Ag2HgGeTe4 (112) surface (I-4), Te-terminated, with Ag2HgGe beneath, from the bulk band edges
functional: DFT-HSE06
electron affinity (EA): 5.49 eV

kyanite (Al2SiO5) (P-1), (010) facet, Al2O4-terminated, with AlSi2O4 beneath, from the bulk band edges
functional: DFT-r2SCAN
electron affinity (EA): 0.84 eV

NiSi3P4 (110) surface (I-42m), Si2P2-terminated, with NiSiP2 beneath, from the bulk band edges
functional: DFT-HSE06
electron affinity (EA): 4.21 eV

Sr3V2H2O5 (101) surface (Immm), H-terminated, with Sr and H beneath, from the bulk band edges
functional: DFT-HSE06
electron affinity (EA): 0.76 eV

BaSi7P10 (01-1) surface (P1), P-terminated, with Si and P beneath, from the bulk band edges
functional: DFT-r2SCAN
electron affinity (EA): 3.88 eV

Ba5Mo2O10 (010) surface (Cc), terminated by half a plane of Ba4O2, with O beneath, from the bulk band edges
functional: r²SCAN+U
electron affinity (EA): 1.31 eV

lithium niobite (0001) surface (P63/mmc), terminated by half a plane of Li, with O beneath, from the bulk band edges
functional: DFT-r2SCAN
remark: The ionisation energy lies outside the usual range, so it may be wrong
electron affinity (EA): -0.61 eV

MnSc2TeO8 (021) surface (Cmmm), terminated by half a plane of O, with half a plane of TeO2, half a plane of O and Sc beneath, from the bulk band edges
functional: r²SCAN+U
electron affinity (EA): 5.75 eV

calcium aluminum silicon nitride (001) surface (P21), terminated by 2 N, with AlSi beneath, from the bulk band edges
functional: DFT-HSE06
electron affinity (EA): 2.95 eV

Y2ZnO4 (C2/m), (311) surface, ending in ZnO (out of Y2ZnO4) over Y2O3 (out of Y2ZnO4) and Y2ZnO4, from the bulk band edges
functional: DFT-r2SCAN
electron affinity (EA): 2.40 eV

CaNbO4 (001) surface (P-1), terminated by 2 O, with Ca beneath, from the bulk band edges
functional: DFT-HSE06
electron affinity (EA): 4.31 eV

lanthanum pentaphosphide (001) surface (P21/m), La-terminated, with P beneath, from the bulk band edges
functional: DFT-HSE06
electron affinity (EA): 3.10 eV

Al2V4O9 (001) surface (C2/c), V-terminated, with 3 O beneath, from the bulk band edges
functional: DFT-HSE06
electron affinity (EA): 2.32 eV

K3La(AsO4)2 (100) surface (P21), K-terminated, with O beneath, from the bulk band edges
functional: DFT-r2SCAN
electron affinity (EA): 0.46 eV

Ba2TeF2 (I4/mmm), (001) surface, ending in half a plane of Te over Ba, from the bulk band edges
functional: DFT-HSE06
electron affinity (EA): 2.98 eV

calcium pyroniobate (100) surface (P21), terminated by half a plane of O, with Nb beneath, from the bulk band edges
functional: DFT-HSE06
electron affinity (EA): 2.86 eV